Simulation summary

crystal; case; functional; remark; desorption energy [eV]
4H-SiC (0001) surface with the remaining sites H-covered; reaction SiH3* → SiH3(g) (desorption of a radical) at a surface Si atom, with an H-terminated Si neighbour, 0.98 nm² supercell; r2SCAN+rVV10; not checked against measurements; 3.06
otherwise clean GaAs(001) with the β2(2×4) reconstruction; reaction H* → H(g) (desorption of a radical) at a surface As atom, a neighbouring As bears nothing, the dimer is a top one, 2.55 nm² cell; r2SCAN+rVV10; not checked against measurements; 1.80
H-precovered InP(001)-(2×2), reaction site excepted; reaction CH3* → CH3(g) (desorption of a radical) at a surface P atom, one H on each dimer, a neighbouring P bears H, 1.39 nm² cell; rev-vdW-DF2//r2SCAN+rVV10; not checked against measurements; 3.07